Formula; Case; Theory; Remark; Change in apparent activation energy relative to the clean surface, both measured from the gas phase [eV]
reaction IrCl(CO)3* → IrCl(CO)2* + CO* on Si-terminated IrSi(011) (axes b < a < c) precovered with 19.1 Ir per nm²; 1.57 nm² surface supercell; RPBE//rev-vdW-DF2; the clean surface's value is doubtful; -0.36